DFT results

Compound	Space group	System	Functional	Ground-state Bader charge of B [e]	Change in B Bader charge relative to the perfect crystal [e]
BN	F-43m	Mg on B's site next to a vacancy of N, charge +2, atom: B with 3 N at 1.46 Å, 1.9 Å from the defect	DFT (r2SCAN)	2.13	-0.06